When a regular Al-O bond near the interface of Al2O3 on Ga-terminated GaAs(001) (1.2 Å into the amorphous Al2O3 from interface 1, the upper cation-terminated (001) face of GaAs against Al2O3, total charge 0, reaction: Al-O + H2O → Al-OH + H-O) is calculated with r2SCAN + harmonic transition-state theory (remark: one path at one site in one model; only H's modes are counted; no tunnelling; not checked against measurements), the kinetic isotope effect on the forward rate, hydrogen over deuterium (at 125 °C) is 3.9 and the kinetic isotope effect on the forward rate, hydrogen over deuterium (at 400 °C) is 2.4. We ran r2SCAN + harmonic transition-state theory on host-network oxygen near the interface of a-In3GaZn2O8 covered by a-HfO2 (2.5 Å into the amorphous In3GaZn2O8 from interface 1, total charge +1, reaction: O-H → H on another O, sought towards the channel's middle) (remark: one path at one site in one model; only H's modes are counted; no tunnelling; not checked against measurements) and found that its kinetic isotope effect on the forward rate, hydrogen over deuterium (at 125 °C) is 3.4, its kinetic isotope effect on the forward rate, hydrogen over deuterium (at 400 °C) is 2.2, its kinetic isotope effect on the reverse rate, hydrogen over deuterium (at 125 °C) is 3.0 and its kinetic isotope effect on the reverse rate, hydrogen over deuterium (at 400 °C) is 2.0. We ran r2SCAN + harmonic transition-state theory on O vacancy near the amorphous HfO2/amorphous InGaZn4O7 interface (1.0 Å into the amorphous HfO2 from interface 1, total charge +2, reaction: H in the O vacancy + H on a nearby anion → the vacancy + H2) (remark: one path at one site in one model; only H's modes are counted; no tunnelling; not checked against measurements) and found that its kinetic isotope effect on the forward rate, hydrogen over deuterium (at 125 °C) is 2.8 and its kinetic isotope effect on the forward rate, hydrogen over deuterium (at 400 °C) is 2.0. When normal In-O bond near the interface of a-HfO2 on a-In2O3 (1.1 Å into the amorphous In2O3 from interface 2, total charge 0, reaction: In-O + H2 → In-H + H-O) is calculated with r2SCAN + harmonic transition-state theory (remark: one path at one site in one model; an end point may not be fully relaxed; only H's modes are counted; no tunnelling; not checked against measurements), the kinetic isotope effect on the forward rate, hydrogen over deuterium (at 125 °C) is 2.6, the kinetic isotope effect on the forward rate, hydrogen over deuterium (at 400 °C) is 2.2, the kinetic isotope effect on the reverse rate, hydrogen over deuterium (at 125 °C) is 3.3 and the kinetic isotope effect on the reverse rate, hydrogen over deuterium (at 400 °C) is 2.2. When near-interface V_O in a HfO2/SiO2/Si(001) heterostructure (0.3 Å into the Si from interface 1, the upper (001) face of Si against SiO2, total charge 0, reaction: Si-Si + HF → Si-F + H-Si) is calculated with r2SCAN + harmonic transition-state theory (remark: one path at one site in one model; only H's modes are counted; no tunnelling; not checked against measurements), the kinetic isotope effect on the forward rate, hydrogen over deuterium (at 125 °C) is 3.7, the kinetic isotope effect on the forward rate, hydrogen over deuterium (at 400 °C) is 2.3, the kinetic isotope effect on the reverse rate, hydrogen over deuterium (at 125 °C) is 2.0 and the kinetic isotope effect on the reverse rate, hydrogen over deuterium (at 400 °C) is 1.6. We ran r2SCAN + harmonic transition-state theory on an O vacancy near the interface of amorphous Al2O3 on amorphous InGaZn4O7 (5.1 Å into the amorphous Al2O3 from interface 2, total charge +1, reaction: H in the O vacancy → the vacancy + H on a nearby anion) (remark: one path at one site in one model; may include a change elsewhere in the stack; only H's modes are counted; no tunnelling; not checked against measurements) and found that its kinetic isotope effect on the forward rate, hydrogen over deuterium (at 125 °C) is 2.2, its kinetic isotope effect on the forward rate, hydrogen over deuterium (at 400 °C) is 1.7, its kinetic isotope effect on the reverse rate, hydrogen over deuterium (at 125 °C) is 4.3 and its kinetic isotope effect on the reverse rate, hydrogen over deuterium (at 400 °C) is 2.5. We ran r2SCAN + harmonic transition-state theory on normal Al-O bond near the interface of a-Al2O3 on a-SiO2 (0.6 Å into the amorphous Al2O3 from interface 1, total charge 0, reaction: Al-O + H2O → Al-OH + H-O) (remark: one path at one site in one model; the bonds that change differ from those named; an end point may not be fully relaxed; more than one step, with one saddle converged; only H's modes are counted, with one too many at the saddle; no tunnelling; not checked against measurements) and found that its kinetic isotope effect on the forward rate, hydrogen over deuterium (at 125 °C) is 1.5 and its kinetic isotope effect on the forward rate, hydrogen over deuterium (at 400 °C) is 1.2. We ran r2SCAN + harmonic transition-state theory on an N dangling bond bonded to two Si, close to the interface of Si4O5N2 on (001) Si (4.6 Å into the amorphous Si4O5N2 from interface 2, total charge 0, reaction: N-H + H′2 → N-H′ + HH′) (remark: one path at one site in one model; the reactants have a lower arrangement; only H's modes are counted; no tunnelling; not checked against measurements) and found that its kinetic isotope effect on the forward rate, hydrogen over deuterium (at 125 °C) is 3.6 and its kinetic isotope effect on the forward rate, hydrogen over deuterium (at 400 °C) is 2.7. When a Si dangling bond (backed by two O and one Ge) near the interface of SiO2 on Ge(001) (1.1 Å into the amorphous SiO2 from interface 2, total charge 0, reaction: Si-H → bare Si + H in a nearby bond) is calculated with r2SCAN + harmonic transition-state theory (remark: one path at one site in one model; a route with other bond changes is lower; only H's modes are counted, with one too many at the saddle; no tunnelling; the same calculation in HSE06 missed its lab check), the kinetic isotope effect on the forward rate, hydrogen over deuterium (at 125 °C) is 2.0, the kinetic isotope effect on the forward rate, hydrogen over deuterium (at 400 °C) is 1.4, the kinetic isotope effect on the reverse rate, hydrogen over deuterium (at 125 °C) is 1.3 and the kinetic isotope effect on the reverse rate, hydrogen over deuterium (at 400 °C) is 1.1. We ran r2SCAN + harmonic transition-state theory on an unsaturated bond on a Ge atom bonded to three O atoms, close to the interface of GeO2 on Ge(001) (3.7 Å into the amorphous GeO2 from interface 2, total charge 0, reaction: Ge-H + H2O → Ge-OH + H2) (remark: one path at one site in one model; only H's modes are counted; no tunnelling; not checked against measurements) and found that its kinetic isotope effect on the forward rate, hydrogen over deuterium (at 125 °C) is 4.7 and its kinetic isotope effect on the forward rate, hydrogen over deuterium (at 400 °C) is 2.7. We ran r2SCAN + harmonic transition-state theory on O vacancy near the amorphous Al2O3/amorphous InGaZnO4 interface (1.5 Å into the amorphous InGaZnO4 from interface 1, total charge +1, reaction: H in the O vacancy → the vacancy + H on a nearby anion) (remark: one path at one site in one model; only H's modes are counted; no tunnelling; not checked against measurements) and found that its kinetic isotope effect on the forward rate, hydrogen over deuterium (at 125 °C) is 1.7, its kinetic isotope effect on the forward rate, hydrogen over deuterium (at 400 °C) is 1.5, its kinetic isotope effect on the reverse rate, hydrogen over deuterium (at 125 °C) is 4.9 and its kinetic isotope effect on the reverse rate, hydrogen over deuterium (at 400 °C) is 2.7. When a dangling bond of Si3≡C• type near the SiO2 interface with both polar faces of 4H-SiC (model 3) (0.8 Å into the 4H-SiC from interface 2, the C face, (000-1), of 4H-SiC against SiO2, total charge 0, reaction: C• + H2 → C-H + H) is calculated with r2SCAN + harmonic transition-state theory (remark: one path at one site in one model; only H's modes are counted; no tunnelling; the same calculation in HSE06 missed its lab check), the kinetic isotope effect on the forward rate, hydrogen over deuterium (at 125 °C) is 4.1, the kinetic isotope effect on the forward rate, hydrogen over deuterium (at 400 °C) is 2.8, the kinetic isotope effect on the reverse rate, hydrogen over deuterium (at 125 °C) is 2.5 and the kinetic isotope effect on the reverse rate, hydrogen over deuterium (at 400 °C) is 2.0. When N vacancy near the amorphous Al2O3/amorphous Si3N4 interface (0.3 Å into the amorphous Si3N4 from interface 1, total charge +2, reaction: H in the N vacancy → the vacancy + H on a nearby anion) is calculated with r2SCAN + harmonic transition-state theory (remark: one path at one site in one model; only H's modes are counted; no tunnelling; not checked against measurements), the kinetic isotope effect on the forward rate, hydrogen over deuterium (at 125 °C) is 2.3, the kinetic isotope effect on the forward rate, hydrogen over deuterium (at 400 °C) is 1.8, the kinetic isotope effect on the reverse rate, hydrogen over deuterium (at 125 °C) is 4.0 and the kinetic isotope effect on the reverse rate, hydrogen over deuterium (at 400 °C) is 2.4. When a near-interface N dangling bond with mixed back bonds (two Ga, one Al) for Si3N4 on polar-oriented Al0.25Ga0.75N (0.9 Å into the Al0.25Ga0.75N from interface 2, the N face, (000-1), of Al0.25Ga0.75N against Si3N4, total charge 0, reaction: N• + H2 → N-H + H) is calculated with r2SCAN + harmonic transition-state theory (remark: one path at one site in one model; the released atom ends up bonded, not free; only H's modes are counted; no tunnelling; not checked against measurements), the kinetic isotope effect on the forward rate, hydrogen over deuterium (at 125 °C) is 2.8, the kinetic isotope effect on the forward rate, hydrogen over deuterium (at 400 °C) is 2.2, the kinetic isotope effect on the reverse rate, hydrogen over deuterium (at 125 °C) is 4.3 and the kinetic isotope effect on the reverse rate, hydrogen over deuterium (at 400 °C) is 2.3. When a Si dangling bond (backed by three O) near the interface of SiO2 on Si(001) (model 2) (2.6 Å into the amorphous SiO2 from interface 1, total charge 0, reaction: Si-H + HF → Si-F + H2) is calculated with r2SCAN + harmonic transition-state theory (remark: one path at one site in one model; only H's modes are counted; no tunnelling; not checked against measurements), the kinetic isotope effect on the forward rate, hydrogen over deuterium (at 125 °C) is 3.5, the kinetic isotope effect on the forward rate, hydrogen over deuterium (at 400 °C) is 2.4, the kinetic isotope effect on the reverse rate, hydrogen over deuterium (at 125 °C) is 1.5 and the kinetic isotope effect on the reverse rate, hydrogen over deuterium (at 400 °C) is 1.7. When a near-interface Si dangling bond with three Si back-bonds at Al2O3/Si(001) (0.9 Å into the Si from interface 1, the upper (001) face of Si against Al2O3, total charge 0, reaction: Si-H → bare Si + H in a nearby bond) is calculated with r2SCAN + harmonic transition-state theory (remark: one path at one site in one model; only H's modes are counted; no tunnelling; the same calculation in HSE06 missed its lab check), the kinetic isotope effect on the forward rate, hydrogen over deuterium (at 125 °C) is 2.0 and the kinetic isotope effect on the forward rate, hydrogen over deuterium (at 400 °C) is 1.7. We ran r2SCAN + harmonic transition-state theory on an As3≡Ga• dangling bond near the HfO2/GaAs(110) interface (1.0 Å into the GaAs from interface 1, the upper (110) face of GaAs against HfO2, total charge 0, reaction: Ga• + H2 → Ga-H + H) (remark: one path at one site in one model; the H2 is bound to the site; the released atom ends up bonded, not free; only H's modes are counted; no tunnelling; not checked against measurements) and found that its kinetic isotope effect on the forward rate, hydrogen over deuterium (at 125 °C) is 3.1 and its kinetic isotope effect on the forward rate, hydrogen over deuterium (at 400 °C) is 2.2. When a Si₂O≡Si• defect at the SiO2/Si0.75Ge0.25(001) interface, Si0.75Ge0.25 pseudomorphic to Si (0.7 Å into the Si0.75Ge0.25 from interface 2, total charge +1, reaction: Si-H + H in a bond of the channel → bare Si + H2) is calculated with r2SCAN + harmonic transition-state theory (remark: one path at one site in one model; the H2 is bound to the site; only H's modes are counted; no tunnelling; the same calculation in HSE06 missed its lab check), the kinetic isotope effect on the forward rate, hydrogen over deuterium (at 125 °C) is 3.4, the kinetic isotope effect on the forward rate, hydrogen over deuterium (at 400 °C) is 2.1, the kinetic isotope effect on the reverse rate, hydrogen over deuterium (at 125 °C) is 4.2 and the kinetic isotope effect on the reverse rate, hydrogen over deuterium (at 400 °C) is 2.6. When a regular Si-O bond near the interface of monoclinic HfO2(001) on amorphous SiO2 (0.6 Å into the amorphous SiO2 from interface 1, total charge 0, reaction: Si-O + H2 → Si-H + H-O) is calculated with r2SCAN + harmonic transition-state theory (remark: one path at one site in one model; the bonds that change differ from those named; may include a change elsewhere in the stack; more than one step, with one saddle converged; only H's modes are counted, with one too many at the saddle; no tunnelling; not checked against measurements), the kinetic isotope effect on the forward rate, hydrogen over deuterium (at 125 °C) is 0.4, the kinetic isotope effect on the forward rate, hydrogen over deuterium (at 400 °C) is 0.8, the kinetic isotope effect on the reverse rate, hydrogen over deuterium (at 125 °C) is 1.2 and the kinetic isotope effect on the reverse rate, hydrogen over deuterium (at 400 °C) is 1.1.